DFT results

single Mo adatom at a close-packed step on vicinal Au(100) by PBEsol (remark: the same calculation in r2SCAN+rVV10 missed its lab check on metal adatoms; the adatom is metastable, as it's lower once it enters or rearranges the surface) => adsorption energy at the step's foot, from the free atom (negative if bound) -4.006 eV
a single W adatom at an A step (with a square microfacet) of Re(0001) by PBEsol (remark: the same calculation in r2SCAN+rVV10 missed its lab check on metal adatoms) => adsorption energy at the step's foot, from the free atom (negative if bound) -8.720 eV
one Cr adatom at the A step of Cu(111), the step with a square microfacet by r²SCAN+rVV10 (remark: this method missed its lab check on metal adatoms) => adsorption energy at the step's foot, from the free atom (negative if bound) -3.007 eV
one Pt adatom at the A step of Zn(0001), the step with a square microfacet by RPBE (remark: the same calculation in r2SCAN+rVV10 missed its lab check on metal adatoms; the adatom is metastable, as it's lower once it enters or rearranges the surface) => adsorption energy at the step's foot, from the free atom (negative if bound) -5.156 eV
one Mn adatom at the A step of Pd(111), the step with a square microfacet by RPBE (remark: the same calculation in r2SCAN+rVV10 missed its lab check on metal adatoms; the slab's magnetism may be an artefact) => adsorption energy at the step's foot, from the free atom (negative if bound) -3.829 eV
one Zr adatom at the A step of Co(0001), the step with a square microfacet by r²SCAN+rVV10 (remark: this method missed its lab check on metal adatoms) => adsorption energy at the step's foot, from the free atom (negative if bound) -6.601 eV
a single Mg adatom at a B step (with a triangular microfacet) of Mg(0001) by r²SCAN+rVV10 (remark: this method missed its lab check on metal adatoms) => adsorption energy at the step's foot, from the free atom (negative if bound) -1.531 eV
a single In adatom at a B step (with a triangular microfacet) of Al(111) by RPBE (remark: the same calculation in r2SCAN+rVV10 missed its lab check on metal adatoms) => adsorption energy at the step's foot, from the free atom (negative if bound) -2.192 eV
a single Co adatom at a close-packed step of Pt(100) by PBEsol (remark: the same calculation in r2SCAN+rVV10 missed its lab check on metal adatoms) => adsorption energy at the step's foot, from the free atom (negative if bound) -5.501 eV
a single Fe adatom at a close-packed step of Ta(110) by PBEsol (remark: the same calculation in r2SCAN+rVV10 missed its lab check on metal adatoms) => adsorption energy at the step's foot, from the free atom (negative if bound) -5.659 eV
one Pd adatom at the A step of Ir(111), the step with a square microfacet by PBEsol (remark: the same calculation in r2SCAN+rVV10 missed its lab check on metal adatoms) => adsorption energy at the step's foot, from the free atom (negative if bound) -4.996 eV